Within LAK on r2SCAN geometries, an In atom (bonded to 5 O; 3.73 Å from the defect) at an O vacancy (charge 0; the missing O was bonded to 2 In and 1 Ga; nearest metals In at 1.7 Å, In at 1.8 Å, Ga at 2.2 Å, Ga at 2.9 Å and In at 3.4 Å) in amorphous InGaZnO4 with a low mass density of 5.24 g cm⁻³ (remark: such values missed their lab check, which had only other elements; a learned potential made the glass) is found to have a ¹¹⁵In nuclear quadrupole coupling constant (C_Q) of -222 MHz.
Within HSE06 on r2SCAN geometries, an In atom (bonded to 5 O and 1 H; to 6 O without the defect; 2.01 Å from the defect) at an O vacancy holding one H (charge -1; as H on metal; the missing O was bonded to 2 In and 1 Zn; nearest metals In at 1.6 Å, In at 2.1 Å, In at 2.2 Å, Zn at 2.6 Å and Zn at 3.1 Å) in amorphous multicomponent oxide with In, Ga and Zn cations in a mole ratio of 3:1:1 (remark: such values missed their lab check, which had only other elements; a learned potential made the glass; it may ionize in a larger cell; metals trap two of the electrons, and in HSE06 such forms are almost never as stable as charge +1) is found to have a ¹¹⁵In nuclear quadrupole coupling constant (C_Q) of -181 MHz.
An In atom (bonded to 6 O at 2.12 to 2.41 Å) in non-crystalline In-Zn oxide of metal composition In:Zn = 2:1 (quenched, defect-free, sample ID 1) was studied in r²SCAN (remark: such values missed their lab check, which had only other elements; a learned potential made the glass), where its ¹¹⁵In nuclear quadrupole coupling constant (C_Q) equals -193 MHz and its quadrupolar asymmetry equals 0.29.
Within r2SCAN with semicore states, an In atom (bonded to 6 O at 2.12 to 2.35 Å) in amorphous multicomponent oxide with In, Ga and Zn cations in a mole ratio of 1:1:2 (quenched, defect-free, sample ID 6) (remark: such values missed their lab check, which had only other elements; a learned potential made the glass) is found to have a ¹¹⁵In nuclear quadrupole coupling constant (C_Q) of -241 MHz.
Within HSE06 on r2SCAN geometries, an In atom (bonded to 4 O; to 5 O without the defect; 2.67 Å from the defect) at an O vacancy holding one H (charge +1; as H on metal; the missing O was bonded to 2 In and 1 Ga; nearest metals Ga at 2.0 Å, In at 2.4 Å, In at 2.7 Å, In at 3.1 Å and In at 3.3 Å) in amorphous multicomponent oxide with In, Ga and Zn cations in a mole ratio of 10:1:1 (remark: such values missed their lab check, which had only other elements; a learned potential made the glass) is found to have a ¹¹⁵In nuclear quadrupole coupling constant (C_Q) of -245 MHz.
Within HSE06 on r2SCAN geometries, an In atom (bonded to 6 O; to 5 O without the defect; 2.61 Å from the defect) at interstitial H (charge -1; as a hydroxyl; nearest metals In at 2.6 Å, In at 2.7 Å, In at 3.0 Å, In at 3.1 Å and In at 3.2 Å) in glassy In2O3 (remark: such values missed their lab check, which had only other elements; a learned potential made the glass; it may ionize in a larger cell; metals trap two of the electrons, and in HSE06 such forms are almost never as stable as charge +1; includes a lasting rearrangement of the glass) is found to have a ¹¹⁵In nuclear quadrupole coupling constant (C_Q) of 129 MHz.
Within HSE06 on r2SCAN geometries, an In atom (bonded to 5 O; 3.06 Å from the defect) at interstitial H (charge +1; as a hydroxyl; nearest metals Ga at 2.3 Å, In at 2.5 Å, Ga at 2.7 Å, Ga at 2.8 Å and In at 3.1 Å) in non-crystalline In-Ga oxide of metal composition In:Ga = 1:2 (remark: such values missed their lab check, which had only other elements; a learned potential made the glass) is found to have a ¹¹⁵In nuclear quadrupole coupling constant (C_Q) of 312 MHz.
Within r²SCAN, an In atom (bonded to 5 O; to 6 O without the defect; 2.74 Å from the defect) at interstitial H (charge -1; as a hydroxyl; nearest metals Ga at 2.4 Å, In at 2.6 Å, In at 2.7 Å, Ga at 2.8 Å and Ga at 2.9 Å) in non-crystalline In-Ga oxide of metal composition In:Ga = 1:1 (remark: such values missed their lab check, which had only other elements; a learned potential made the glass; the structure isn't a minimum in HSE06; metals trap two of the electrons, and in HSE06 such forms are almost never as stable as charge +1; includes a lasting rearrangement of the glass) is found to have a ¹¹⁵In nuclear quadrupole coupling constant (C_Q) of -300 MHz and a quadrupolar asymmetry of 0.53.
Within LAK on r2SCAN geometries, an In atom (bonded to 6 O; 3.62 Å from the defect) at interstitial H (charge +1; as a hydroxyl; nearest metals Zn at 2.3 Å, Zn at 2.6 Å, In at 2.6 Å, In at 2.6 Å and Ga at 2.8 Å) in amorphous multicomponent oxide with In, Ga and Zn cations in a mole ratio of 5:1:3 (remark: such values missed their lab check, which had only other elements; a learned potential made the glass) is found to have a ¹¹⁵In nuclear quadrupole coupling constant (C_Q) of 159 MHz.
An In atom (bonded to 5 O; 1.92 Å from the defect) at an O vacancy (charge 0; the missing O was bonded to 2 In and 1 Ga; nearest metals Ga at 1.6 Å, In at 1.8 Å, In at 1.9 Å, In at 3.1 Å and Ga at 3.3 Å) in amorphous multicomponent oxide with In, Ga and Zn cations in a mole ratio of 4:2:3 was studied in LAK on r2SCAN geometries (remark: such values missed their lab check, which had only other elements; a learned potential made the glass), where its ¹¹⁵In nuclear quadrupole coupling constant (C_Q) equals -124 MHz.
Within LAK on r2SCAN geometries, an In atom (with a share of the trapped electrons; neighbours O at 2.07, 2.22, 2.23 and 2.34 Å; H at 1.70 Å; nearest metal Ga at 2.88 Å; 1.7 Å from the defect) at an O vacancy holding one H (charge -1; as H on metal; the missing O was bonded to 4 In; nearest metals Ga at 1.6 Å, In at 2.2 Å, In at 2.3 Å, In at 2.6 Å and In at 3.7 Å) in non-crystalline In-Ga oxide of metal composition In:Ga = 3:1 (remark: such values missed their lab check, which had only other elements; a learned potential made the glass; it may ionize in a larger cell; metals trap two of the electrons, and in HSE06 such forms are almost never as stable as charge +1) is found to have a ¹¹⁵In nuclear quadrupole coupling constant (C_Q) of -495 MHz and a quadrupolar asymmetry of 0.45.
Within r²SCAN, an In atom (bonded to 6 O at 2.08 to 2.36 Å) in amorphous In-Ga-Zn oxide (In:Ga:Zn = 2:2:1) (defect-free, quenched sample 3) (remark: such values missed their lab check, which had only other elements; a learned potential made the glass) is found to have a ¹¹⁵In nuclear quadrupole coupling constant (C_Q) of 164 MHz and a quadrupolar asymmetry of 0.38.
An In atom (bonded to 5 O; 3.89 Å from the defect) at an O vacancy holding one H (charge +1; as H on metal; the missing O was bonded to 3 In and 1 Zn; nearest metals Zn at 1.9 Å, In at 2.1 Å, In at 2.2 Å, In at 2.4 Å and In at 3.6 Å) in amorphous multicomponent oxide with In, Ga and Zn cations in a mole ratio of 4:1:1 was studied in r²SCAN (remark: such values missed their lab check, which had only other elements; a learned potential made the glass), where its ¹¹⁵In nuclear quadrupole coupling constant (C_Q) equals -168 MHz and its quadrupolar asymmetry equals 0.66.
An In atom (bonded to 5 O at 2.08 to 2.26 Å) in amorphous In-Ga-Zn oxide (In:Ga:Zn = 5:1:6) (defect-free, quenched sample 4) was studied in r²SCAN (remark: such values missed their lab check, which had only other elements; a learned potential made the glass; the sign means little, as η is near 1), where its ¹¹⁵In nuclear quadrupole coupling constant (C_Q) equals 136 MHz and its quadrupolar asymmetry equals 0.94.
An In atom (bonded to 5 O at 2.05 to 2.24 Å) in amorphous multicomponent oxide with In, Ga and Zn cations in a mole ratio of 1:2:1 (quenched, defect-free, sample ID 2) was studied in r2SCAN with semicore states (remark: such values missed their lab check, which had only other elements; a learned potential made the glass), where its ¹¹⁵In nuclear quadrupole coupling constant (C_Q) equals 279 MHz.
An In atom (bonded to 5 O; to 6 O without the defect; 2.64 Å from the defect) at an O vacancy holding two H (charge +2; as one H on metal and a hydroxyl; the missing O was bonded to 2 In and 2 Zn; nearest metals Zn at 1.9 Å, In at 2.2 Å, In at 2.2 Å, Zn at 2.6 Å and Zn at 3.5 Å) in amorphous multicomponent oxide with In, Ga and Zn cations in a mole ratio of 2:1:1 was studied in LAK on r2SCAN geometries (remark: such values missed their lab check, which had only other elements; a learned potential made the glass), where its ¹¹⁵In nuclear quadrupole coupling constant (C_Q) equals 284 MHz.